Q: What does B2GP-PLYP-D3(BJ)//ωB97X-D3(BJ) give for the gas-phase dissociative electron attachment e⁻ + YCl2(SMe) → YCl2 + SMe⁻ (remark: not checked against measurements)?
A: The 0 K thermochemical threshold energy is 2.00 eV.

Task: estimate the RPBE on r2SCAN geometries result for Ir substituted at the Ta position in non-crystalline Ni$_{50}$Ta$_{50}$ (mean of the per-site values) (remark: the same calculation in r2SCAN missed its lab check; a learned potential made the glass; only 2 sites gave a value; sites were chosen for an easy hop of the host's atom).
Answer: activation energy offset from tantalum self-diffusion by vacancy hopping (migration energy difference minus vacancy binding energy) 1.05 eV

Q: What does PBE0-D3(BJ)//ωB97X-D3(BJ) give for the gas-phase dissociative electron attachment e⁻ + GeH2(OMe)2 → GeH(OMe)2 + H⁻ (remark: not checked against measurements)?
A: The 0 K thermochemical threshold energy is 2.77 eV.

Q: What does B2GP-PLYP-D3(BJ)//ωB97X-D3(BJ) give for dissociative electron attachment to gas-phase CH$_{2}$=NH forming HCNH⁻ + H (parent molecule: methanimine) (remark: not checked against measurements)?
A: The 0 K thermochemical threshold energy is 3.68 eV.

Task: estimate the r2SCAN meta-GGA result for Ni substituting for Al at the (101)[010] symmetric tilt grain boundary in θ-CuAl2 (substituting on the most compressed Al site, one solute atom per 0.92 nm²) (remark: not checked against measurements; a lower structure of the clean boundary exists).
Answer: segregation energy from substitutional solution in the CuAl$_{2}$ bulk (negative when the solute is bound) -0.85 eV

Task: estimate the HSE06 hybrid DFT result for diffusion of interstitial F in alpha-alumina (path: the lowest for long-range travel, charge -1) (remark: not checked against measurements).
Answer: E$_{mig}$ 2.36 eV, volume of migration, defined as +∂E$_{m}$/∂p 3.1 Å³, ∂E$_{m}$/∂ε$_{biax}$ in the (001) plane, tensile strain positive -42 meV/%, lowest (signed) strain coefficient of the migration energy among orientations, under uniaxial tension along [100] -15 meV/% and largest (most positive) strain coefficient of the migration energy among orientations, under uniaxial tension along [100] -14 meV/%

Task: estimate the LAK on r2SCAN geometries result for an O atom (bonded to 2 Ga and 1 Zn; 3.14 Å from the defect) at an O vacancy holding one H (charge -1; as H on metal; the missing O was bonded to 1 In, 1 Ga and 1 Zn; nearest metals In at 1.7 Å, Ga at 1.8 Å, Zn at 2.1 Å, Zn at 2.8 Å and Ga at 3.1 Å) in InGaZnO$_{4}$ quenched into the amorphous state at 3 K ps⁻¹ (remark: such values missed their lab check; a learned potential made the glass; metals trap two of the electrons, and in HSE06 such forms are almost never as stable as charge +1).
Answer: C_Q (e²qQ/h) of ¹⁷O -4.41 MHz

Q: What does HSE06 ΔSCF on r2SCAN+rVV10 geometries give for an O atom (in C4H8O; bonded to C, and to Si of the surface) of reacted butanal (inserted into a surface Si-N bond) on non-crystalline Si$_{3}$N$_{4}$ functionalized with NH$_{2}$ at 4.3 groups/nm² and NH at 4.3 groups/nm² (coverage = 0.86/nm2) (remark: its lab check passed, but had no case like this; one small patch, and a learned potential made the glass; the surface is metastable, as it has a lower form; other products may be lower)?
A: The O 1s core-level binding energy (CLBE, from the surface's pre-adsorption vacuum level, aligned to one measured peak) is 535.28 eV.

Task: estimate the RPBE ΔSCF on r2SCAN+rVV10 geometries result for an F atom (bonded to C; one of 2 alike) of intact adsorbed CF2 on pristine CoSi$_{2}$(111) terminated by a complete Si–Co–Si triple layer (coverage = 0.91/nm2) (remark: its lab check passed, but had no case like this; at best metastable, as a reacted form is lower).
Answer: Fermi-referenced F 1s XPS binding energy calibrated to a single measured peak 685.63 eV

Q: What does RPBE//r2SCAN+rVV10 give for the reaction SiMe3(NMe2) → SiMe3* + NMe2* (dissociative adsorption) on W(110), with half a layer of O in threefold hollows (2×1) (1.13 nm² cell) (remark: r2SCAN+rVV10 missed its lab check on barriers)?
A: The activation barrier from the adsorbed state is 1.19 eV, the E$_{TS}$ − E(separated reactants) is 1.96 eV, the reverse barrier is 1.33 eV and the overall activation energy, largest rise from any state to a later one is 1.96 eV.

Q: What does r2SCAN on r2SCAN+rVV10 geometries give for an O atom (bonded to 2 Si of the surface) of reacted NO (split into N (on Ni and Si) and O (on Si)) on clean NiSi(010) (Pnma setting, b the shortest axis) (coverage = 0.89/nm2) (remark: the thin slab distorts; the surface is metastable, as it has a lower form; other products may be lower)?
A: The net Bader charge of the oxygen atom in the ground state is -1.60 e, the O Bader charge (core-hole state, incl. hole charge) is -0.98 e and the core-hole-induced increase in the adsorbate's Bader electron count (overestimates CT) is 0.41.

Q: What does ωB97M-V//PBE0-D3(BJ) give for the gas-phase reaction TaCl5(PMe3) → TaCl5 + PMe3 (remark: not checked against measurements)?
A: The bond-breaking enthalpy at 298 K is 132.8 kJ/mol, the Gibbs free energy of reaction at 298 K and 1 bar is 86 kJ/mol, the Gibbs free energy of reaction at 500 K and 1 bar is 52 kJ/mol and the Gibbs free energy of reaction at 700 K and 1 bar is 20 kJ/mol.